Computed values

Ga3Al2As5 (Cm, monoclinic), substitutional Si on the As site (Si(As)) (site 4 of 5), site fraction 1/15
functional: GGA-PBE
substitution energy E_sub: 1.53 eV

c-boron monoarsenide, substitutional Se on the As site (Se(As)), site fraction 1/16
functional: r²SCAN
remark: doubtful: it includes the strain energy of another functional's geometry
substitution energy E_sub: 2.02 eV

Sn3GeO8 (Immm, orthorhombic), substitutional As on the O site (As(O)) (site 3 of 3), site fraction 1/16
functional: GGA-PBE
remark: doubtful: it includes the strain energy of another functional's geometry
substitution energy E_sub: 5.24 eV

TaNbAl6 (Cmmm, orthorhombic), substitutional W on the Nb site (W(Nb)), -0.75% (010) epitaxial strain ({001} in tetragonal indexing), dopant fraction 1/4
functional: r²SCAN
substitution energy E_sub: 1.22 eV

Ge3Si3N8 (P-6, hexagonal), substitutional S on the N site (S(N)) (next to 2 Ge and 1 Si), site fraction 1/16
functional: GGA-PBE
remark: doubtful: it includes the strain energy of another functional's geometry
substitution energy E_sub: 3.56 eV

Nb2C (P-3m1), B substituting for C, 1 in 9
functional: PET-MAD-S 1.6 (machine-learned potential)
substitution energy E_sub: 0.39 eV

GeSi5N8 (Pm, monoclinic), substitutional Se on the N site (Se(N)) (site 8 of 8), site fraction 1/16
functional: GGA-PBEsol
remark: doubtful: it includes the strain energy of another functional's geometry
substitution energy E_sub: 6.32 eV

Cd2GaTaP4 (Pmm2, orthorhombic), substitutional Ge on the P site (Ge(P)) (next to 2 Cd and 2 Ta), site fraction 1/16
functional: optB88-vdW
remark: doubtful: it includes the strain energy of another functional's geometry
substitution energy E_sub: 1.80 eV

CdHg2Te3 (C2, monoclinic), substitutional Ga on the Hg site (Ga(Hg)), site fraction 1/8
functional: GGA-PBE
substitution energy E_sub: 0.28 eV

Si3CGe2 (Cm, monoclinic), substitutional B on the C site (B(C)) (site 1 of 2), site fraction 1/6
functional: r²SCAN+D3(BJ)-ATM
remark: doubtful: it includes the strain energy of another functional's geometry
substitution energy E_sub: -0.58 eV

InGaSe2 (P-6m2), Si substituting for Ga, 1 in 8
functional: PBE+D3(BJ)
substitution energy E_sub: 1.56 eV

HfZrH4 (Imma, orthorhombic), substitutional Ta on the Zr site (Ta(Zr)) (site 2 of 2), site fraction 1/4
functional: r²SCAN
substitution energy E_sub: 1.81 eV